{"formula": "Li4Pb2S5O", "sg": "Cm", "xc": "DFT-HSE06", "theoretical density [g/cm³]": 4.143, "mean NN distance [angstrom]": 2.261, "lattice parameter a [angstrom]": 6.637, "lattice parameter b [angstrom]": 11.90, "cell length c [angstrom]": 6.631, "lattice parameter β (conventional cell) [degrees]": 108.7}
{"formula": "La4Ti3O12", "sg": "R-3", "xc": "LAK", "remark": "doubtful: it includes the strain energy of another functional's geometry", "formation energy [eV per atom]": -3.73}